r2SCAN+D3(BJ) predicts that Al4HfTiO10 (Amm2) has an E_form of -3.37 eV atom⁻¹. PBEsol predicts that CdHgSeTe (Cm) has an E_form of -0.32 eV atom⁻¹.